DFT results

## Mo(N(CH3)2)2 adsorbed on Si-terminated tetragonal MoSi2(112) precovered with 14.5 Si per nm², slab cell with a surface area of 1.65 nm²
RPBE//rev-vdW-DF2 results
remark: the same calculation in rev-vdW-DF2 missed its lab check on clean surfaces; the surface itself rearranges; the search may have missed a lower arrangement of the layer
formation energy taking Mo(s), CH4(g), NH3(g) and H2(g) as the reference states: 4.88 eV

## a-Al2O3 with an OH site density of 7.2 sites/nm², reaction O-[C4H12NSi]* + MoOCl4 → O-MoOCl3* + [C4H12NSi]Cl at a full inhibitor layer of bis(dimethylamino)dimethylsilane (bound by SiMe2(NMe2)2 + H* → SiC4H12N* + C2H7N; 1.8 per nm²), less one molecule per cell,, in-plane cell area 1.11 nm²
optB88-vdW//r²SCAN+rVV10 results
remark: not checked against measurements; an unconfirmed saddle; one patch of a glass that a learned potential made; other bonds change too; the slab has a lower form
ETS − E(separated reactants): -0.82 eV
activation barrier relative to the adsorbed state: 0.21 eV

## an isolated pair of neutral Mn and Re atoms, lowest electronic state found, relative to the separate atoms
scalar-relativistic ωB97M-V results
remark: not checked against measurements
pair interaction energy at an interatomic distance of 0.3 Å: 10308.9 eV
pair interaction energy at an interatomic distance of 0.35 Å: 6846.8 eV
pair interaction energy at an interatomic distance of 0.4 Å: 4638.9 eV
pair interaction energy at an interatomic distance of 0.45 Å: 3231.0 eV
pair interaction energy at an interatomic distance of 0.5 Å: 2314.0 eV
pair interaction energy at an interatomic distance of 0.6 Å: 1252.4 eV

## 3L-WSe2 in the AbA-BcB-AbA configuration, anions in capital letters, lowest plane first, gate-doped equally from both sides, carrier distribution at 300 K, atoms not allowed to move, steps give the vacuum over the slab relative to that under it, both extrapolated to the plane equidistant from the topmost and bottommost atoms
r²SCAN+rVV10 results
remark: this method missed its lab check
electrostatic potential jump at a sheet hole density of 3×10¹³ cm⁻²: 0.0 mV
electrostatic potential jump at a sheet hole density of 1×10¹³ cm⁻²: 0.0 mV
electrostatic potential jump at a sheet hole density of 0.3×10¹³ cm⁻²: 0.0 mV
ΔV (undoped): 0.0 mV
Δφ (0.3×10¹³ electrons/cm²): 0.0 mV
Δφ (1×10¹³ electrons/cm²): 0.0 mV